Calculated properties

With transition-state theory with Eckart tunneling on r2SCAN-D4//ωB97X-D3(BJ), we obtain for Rh(Me-amd)(CO)2(g) + CH3SH(g) → Rh(CH3S)(CO)2(g) + HMe-amd(g) (HMe-amd: N,N'-dimethylacetamidine, Me-amd: N,N'-dimethylacetamidinate) (remark: the same calculation in ωB97M-V missed its lab check on rates) a log10 of the high-pressure-limit rate constant (cm³ molecule⁻¹ s⁻¹) at 100 °C of -16.9, a log10 of the high-pressure-limit rate constant (cm³ molecule⁻¹ s⁻¹) at 200 °C of -16.4, a log10 of the high-pressure-limit rate constant (cm³ molecule⁻¹ s⁻¹) at 300 °C of -16.1 and a log10 of the high-pressure-limit rate constant (cm³ molecule⁻¹ s⁻¹) at 400 °C of -15.8.
With HSE06 hybrid DFT, we obtain for interstitial H (charge 0; as H on metal; nearest metals Zn at 1.7 Å, Ga at 2.5 Å, In at 2.8 Å, Ga at 2.9 Å and In at 2.9 Å) in amorphous oxide with a metal composition of In:Ga:Zn = 3:2:1 (remark: not checked against measurements; a learned potential made the glass) a ½[ε(q+1/q) − ε(q/q−1)], positive if this form is never stable, counting only the hydride at -1 of 1.98 eV.
With DFT (PBEsol), we obtain for the band of the Si-H stretch of SiH bonded to two Ge and Si (one mode per cell) at the reacting site after the step AsH3(g) → AsH2* + H* (at the two atoms of one dimer (bare Si and bare Si)) on clean Si0.25Ge0.75(001)-2×1 (cell area 2.5 nm²) (remark: the product may have lower forms) a harmonic frequency of 2092 1/cm.
With LAK on r2SCAN geometries, we obtain for cubic SrTiO3:F (Pm-3m) with F_O on 1.23% of O sites, 6.2×10²⁰ cm⁻³ (periodic dopants in charge state q = 0, undoped lattice parameters from r2SCAN, w/o SOC) (remark: the same calculation in HSE06 missed its lab check; forms that distort the whole host were lower) a Fermi energy referenced to the VBM of 2.673 eV, an electron optical effective mass of 0.771 m_e and a bare plasma energy of 1.05 eV.
With binary-encounter-Bethe (BEB) theory on G0W0 levels//ωB97X-D3(BJ), we obtain for gaseous AlF2Br (name: bromodifluoroaluminium) (remark: not checked against measurements) an ionization rate constant Kiz for Maxwellian electrons at Te = 2 eV of 1e-16 m³/s, an ionization rate constant Kiz for Maxwellian electrons at Te = 3 eV of 1.1e-15 m³/s, an ionization rate constant Kiz for Maxwellian electrons at Te = 5 eV of 8.7e-15 m³/s and an ionization rate constant Kiz for Maxwellian electrons at Te = 10 eV of 5.1e-14 m³/s.
Calculations on a C atom (in C8H21HfO4; bonded to 2 H, O and C; C-O 1.45 Å, C-C 1.51 Å) of reacted Hf(OEt)4 (turned into C8H21HfO4 (with H from the slab, on Ru)) on H/Ru(0001) (1 ML, fcc hollow) (coverage = 0.63/nm2) with r2SCAN ΔSCF on r2SCAN+rVV10 geometries (remark: not checked against measurements; other products may be lower) yield a core-level C 1s binding-energy shift (relative to C bonded to 2 H, O and C in gaseous Hf(OEt)4, after adding the adsorbate-free surface's work function) of -0.35 eV, an initial-state part of the C 1s shift (relative to C bonded to 2 H, O and C in gaseous Hf(OEt)4, after adding the adsorbate-free surface's work function) of 1.20 eV and a final-state (screening) part of the C 1s shift (relative to C bonded to 2 H, O and C in gaseous Hf(OEt)4, after adding the adsorbate-free surface's work function) of -1.55 eV.
Calculations on interstitial hydrogen close to the interface of amorphous Al2O3 with the (001) face of In2O3 in the bixbyite structure (interface 1, 2.1 Å deep in bixbyite In2O3, binds 1 O when in charge state +1 and 1 In when in charge state -1) with HISS (remark: one site in one model; one charge is only metastable; not converged with the cell's size; its depth differs with its charge; the same calculation in HSE06 missed its lab check) yield an ε(+1/-1) relative to the valence band maximum of bixbyite In2O3 of 4.38 eV.
Calculations on Mg-site Re in magnesium oxide (No. 225) (μ_tot(q = 0) = 1 μB, μ_tot(q = -1) = 0 μB) with HISS (remark: this method missed its lab check) yield a (0/−) charge transition level above the VBM of 6.32 eV and a (0/−) charge transition level below the CBM of 1.49 eV.
With r2SCAN meta-GGA, we obtain for N on O's site next to N on O's site in hexagonal La2O3 (P-3m1) (charge +2, at a 6-fold site of O and a 4-fold site of O, Cs symmetry, atom: the other of the defect's two N, with 1 N and 6 La as neighbours) a single-atom spring constant k_max along the stiffest direction with all other atoms clamped of 58.5 eV/Å², a self-force constant along the middle principal axis with the rest of the lattice frozen of 4.76 eV/Å² and an on-site force constant along the softest direction (all other atoms fixed) of 2.62 eV/Å².
With r2SCAN molecular dynamics, we obtain for a recoiling B atom in BN (F-43m) (bonded to 4 N, 184-atom cell at 0 K, kicked along [1 1 0.17], 28° from pointing at a bonded neighbour, on a line that passes 0.3 Å from the B atom 2.5 Å ahead, one trajectory after a recoil of 51.4 eV) a recoil atom displacement after 22.5 fs of 3.10 Å, a recoil atom displacement after 35.51 fs of 3.49 Å, a recoil atom displacement after 50.6 fs of 3.13 Å, a recoil atom displacement after 76.95 fs of 2.92 Å, a recoil atom displacement after 115.14 fs of 3.16 Å and a recoil atom displacement after 172.15 fs of 3.30 Å.
Calculations on an O atom (bonded to 2 In, 1 Ga and 1 Zn; 2.54 Å from the defect) at an O vacancy with one H 2.2 Å away (charge -1; as H on metal; the missing O was bonded to 2 In and 1 Zn; the metals nearest to the vacant site are In at 1.6 Å, Zn at 1.7 Å, In at 2.4 Å, Ga at 3.3 Å and In at 3.5 Å) in amorphous oxide with a metal composition of In:Ga:Zn = 3:1:1 with r2SCAN meta-GGA (remark: not checked against measurements; a learned potential made the glass; it may ionize in a larger cell; metals trap two of the electrons, and in HSE06 such forms are almost never as stable as charge +1; without the cell's charged background, about 0.2 eV higher per unit of positive charge; with the core hole its sign may differ) yield a ΔEB(O 1s, initial state) with respect to the pristine-film O average of 0.09 eV and an O 1s BE shift (initial state only, same atom, defective minus pristine) of -0.21 eV.
With LAK on r2SCAN geometries, we obtain for an In atom (bonded to 6 O; 2.61 Å from the defect) at interstitial H (charge -1; as a hydroxyl; nearest metals In at 2.6 Å, In at 2.7 Å, In at 2.7 Å, In at 2.8 Å and In at 2.9 Å) in amorphous In2O3 (remark: such values missed their lab check, which had only other elements; a learned potential made the glass; it may ionize in a larger cell; metals trap two of the electrons, and in HSE06 such forms are almost never as stable as charge +1; includes a lasting rearrangement of the glass) a ¹¹⁵In quadrupolar coupling constant C_Q of 237 MHz.